Computed values

* Ba2BiFeS5 [Pnma, orthorhombic]: r2SCAN+rVV10 electron effective mass along b 1.6 mₑ, me* along c 9.4 mₑ, conduction-band effective mass along a 15 mₑ
* Ag3TeSe [R32, rhombohedral]: DFT-r2SCAN electron occupation of the 4d subshell per silver atom 9.8, centre of gravity of the occupied Ag 4d states with respect to the Fermi energy -4.15 eV, electron occupation of the 5s subshell per tellurium atom 1.9, centre of gravity of the occupied Te 5s states with respect to the Fermi energy -11.40 eV, electron occupation of the 5p subshell per tellurium atom 4.5, centre of gravity of the occupied Te 5p states with respect to the Fermi energy -2.85 eV
* Y3AgAu [Cmcm, orthorhombic]: DFT-r2SCAN net spin moment 0.00 μB/atom
* La2YPt4Ge3 [P-4m2, tetragonal]: DFT-r2SCAN La 5d PDOS at EF (states/eV/La atom) 0.85, La 4f PDOS at EF (states/eV/La atom) 0.13, Y 4d PDOS at EF (states/eV/Y atom) 0.73, Pt 5d PDOS at EF (states/eV/Pt atom) 0.40, Ge 4s PDOS at EF (states/eV/Ge atom) 0.053, Ge 4p PDOS at EF (states/eV/Ge atom) 0.55
* K2SrZn2O4 [C2/m, monoclinic]: DFT-r2SCAN average electron effective mass 0.44 mₑ
* CsTi3F9 [C2/m, monoclinic]: r2SCAN+U calculated band gap of the insulating spin channel 7.56 eV
* Ta2VRu [P4/mmm, tetragonal]: DFT-r2SCAN formation energy -0.35 eV/atom
* Li2HgSnSe4 [I-42m, tetragonal]: DFT-HSE06 calculated energy band gap 1.78 eV [expt.: Li2HgSnSe4 (Pmn21): band gap 1.93 eV (single crystal)]
* MnCoRuSn [F-43m, cubic]: DFT-r2SCAN size of the spin moment per manganese atom with spin-orbit interaction included 3.70 Bohr magnetons, size of the spin moment per cobalt atom with spin-orbit interaction included 1.44 Bohr magnetons
* RbLiPuO3 [P21/m, monoclinic]: DFT-r2SCAN magnetisation μ0M 0.46 T
* C6H4F2 [P21/c, monoclinic]: r2SCAN+rVV10 ⟨q_Bader⟩(C) 0.16 e, ⟨q_Bader⟩(H) 0.10 e, ⟨q_Bader⟩(F) -0.69 e
* NaPuCl4 [P4/mmm, tetragonal]: r2SCAN+rVV10 shifted to the HSE06 gap refractive index at 589 nm (E ⊥ c) 1.79, refractive index for 589 nm light polarised parallel to the c-axis 1.76
* Pr2SbO5F [P21/c, monoclinic]: r2SCAN shifted to the HSE06 gap refractive index at 589 nm for light polarized at 12° to a 1.97, refractive index at 589 nm for light polarized along b 1.98, index of refraction at 589 nm for light polarized 44° from the c-axis 2.00
* Y2Pd2O5 [P42/m, tetragonal]: DFT-r2SCAN E above hull 3 meV/atom, E_coh 5.82 eV/atom, ρ 6.97 g cm⁻³
* Y2Ni3IrP4 [P-4m2, tetragonal]: DFT-r2SCAN electronic DOS at the Fermi energy 0.41 per eV per atom
* Cs6Dy21S34Cl [C2/m, monoclinic]: r2SCAN+rVV10 (remark: 4f levels left out) calculated energy band gap 2.19 eV
* C16H12Br2CuN8 [P-1, triclinic]: r2SCAN+rVV10 magnetisation μ0M 0.027 T
* Sc2IrO6 [P42/mnm]: DFT-r2SCAN effective mass of electrons in the (001) plane 1.7 mₑ, me* along c 3.0 mₑ
* La6SbP2Se3 [C2/m]: r2SCAN+rVV10 centre of gravity of the occupied Sb 5p states with respect to the Fermi energy -2.31 eV, electron occupation of the 3p subshell per phosphorus atom 3.8, centre of gravity of the occupied P 3p states with respect to the Fermi energy -2.65 eV, electron occupation of the 4p subshell per selenium atom 4.5, centre of gravity of the occupied Se 4p states with respect to the Fermi energy -4.14 eV
* Ti4HgCdN2 [P-6m2, hexagonal]: DFT-r2SCAN imaginary part of the interband dielectric function at 0.5 eV 20, imaginary part of the interband dielectric function at 0.75 eV 21, imaginary part of the interband dielectric function at 1 eV 33, imaginary part of the interband dielectric function at 1.25 eV 27, imaginary part of the interband dielectric function at 1.5 eV 22, imaginary part of the interband dielectric function at 2 eV 20
* CuFeRhO4 [C2221, orthorhombic]: r2SCAN+U local magnetic moment on Fe 3.95 Bohr magnetons, local magnetic moment on Rh -0.06 Bohr magnetons
* Ti2VGa [Ama2, orthorhombic]: DFT-r2SCAN elastic stiffness C11 211 GPa, elastic stiffness C12 76.6 GPa, elastic stiffness C13 75.2 GPa, elastic stiffness C22 200 GPa, elastic stiffness C23 87.9 GPa, elastic stiffness C33 207 GPa
* CaAu2Sb [Pmmm, orthorhombic]: DFT-r2SCAN electron occupation of the 5d subshell per gold atom 9.8, centre of gravity of the occupied Au 5d states with respect to the Fermi energy -4.58 eV, electron occupation of the 5s subshell per antimony atom 1.8, centre of gravity of the occupied Sb 5s states with respect to the Fermi energy -9.56 eV, electron occupation of the 5p subshell per antimony atom 4.0, centre of gravity of the occupied Sb 5p states with respect to the Fermi energy -3.20 eV
* CaMg14VO16 [P4/mmm, tetragonal]: DFT-HSE06 calculated energy band gap 3.07 eV